{"compound": "cubic Mo4RhPt", "space_group": "F-43m", "method": "DFT (LDA)", "volume per atom [Å^3/atom]": 15}
{"compound": "monoclinic Ru2CuAl6", "space_group": "C2/m", "method": "DFT-r2SCAN", "volume per atom [Å^3/atom]": 14}
{"compound": "Ti2FeIr2PdZnGa", "space_group": "I212121", "system": "+1.2% uniaxial strain along [100]", "method": "DFT-PBEsol", "volume per atom [Å^3/atom]": 14}
{"compound": "tetragonal Zn2SSe", "space_group": "I-42d", "method": "AM05", "volume per atom [Å^3/atom]": 21}
{"compound": "trigonal Cd2Be4Se3Te3", "space_group": "P3m1", "system": "+0.8% biaxial strain in the (0001) plane", "method": "GAM", "volume per atom [Å^3/atom]": 26}
{"compound": "monoclinic AgGaSe2O8", "space_group": "C2/m", "system": "+1.2% uniaxial strain along [001]", "method": "DFT-PBEsol", "volume per atom [Å^3/atom]": 14}
{"compound": "monoclinic Cu2Ag", "space_group": "C2/m", "method": "DFT-PBEsol", "volume per atom [Å^3/atom]": 13}
{"compound": "orthorhombic Sr2Cu3O5", "space_group": "Immm", "method": "DFT-r2SCAN", "volume per atom [Å^3/atom]": 12}
{"compound": "rhombohedral Sb2S2Se", "space_group": "R-3m", "method": "DFT (LDA)", "remark": "doubtful: it relaxed to a cell whose proportions differ from the given one's by over 8%", "volume per atom [Å^3/atom]": 24}
{"compound": "orthorhombic PbMg2Se2Te", "space_group": "Immm", "system": "+1.5% uniaxial strain along [001]", "method": "DFT-PBEsol", "volume per atom [Å^3/atom]": 25}
{"compound": "orthorhombic Al3B4N5As2", "space_group": "Imm2", "method": "DFT-PBEsol", "volume per atom [Å^3/atom]": 10}
{"compound": "trigonal Cd2ZnTe3", "space_group": "P3m1", "method": "DFT-r2SCAN", "volume per atom [Å^3/atom]": 33}